DFT results

With r2SCAN+D4, we obtain for Ge2ClF7 (Cm) a formation energy per atom of -2.36 eV per atom.

Calculations on GeSiO4 (P-421m) with r2SCANh yield a formation energy per atom of -2.38 eV per atom.

With r²SCAN, we obtain for Ti7Ga5 (P4/mmm) a formation energy per atom of -0.46 eV per atom.

With r²SCAN, we obtain for NaTlO2 (I41/amd) a formation energy per atom of -1.20 eV per atom.

With r2SCAN+U, we obtain for Cs5K2Fe2F11 (Cm) a formation energy per atom of -2.82 eV per atom.

Calculations on SiO2 (P-62c) with GGA-PBE yield a formation energy per atom of -2.76 eV per atom. Experimentally, SiO2 (alpha quartz, P3121) has a formation enthalpy of -910.7 kJ/mol, or -3.146 eV/atom (single crystal, 298.15 K).

With r²SCAN, we obtain for ScPt2In (R-3m) a formation energy per atom of -0.96 eV per atom.

With r²SCAN, we obtain for YNiIr4 (P-6m2) a formation energy per atom of -0.40 eV per atom.

With r2SCAN+rVV10, we obtain for BiCuSeCl2 (Pnma) a formation energy per atom of -0.76 eV per atom.

Calculations on Na2Al2Ti3O9 (P-3m1) (ISPIN = 1) with r²SCAN yield a formation energy per atom of -2.97 eV per atom.

With HSE, we obtain for palmierite-type strontium orthophosphate a formation energy per atom of -3.01 eV per atom. In the lab, it shows a formation enthalpy of -985.4 kcal/mol, or -3.287 eV/atom (298 K).

With r²SCAN, we obtain for RaNi2P4 (Immm) a formation energy per atom of -0.70 eV per atom.